Crystal, Space group, Theory, Result
monoclinic Zn2WO4, C2/c, r2SCAN+U, density 6.71 g/cm³; energy above competing phases 133 meV/atom
Chevrel-phase YbMo6S8, -, r2SCAN, bulk modulus 76 GPa
monoclinic ordered Sn0.125Ge0.875B3, Cm, HSE06, calculated band gap 1.8 eV
cubic Sc31N32, Pm-3m, r2SCAN, energy of formation -2.1 eV per atom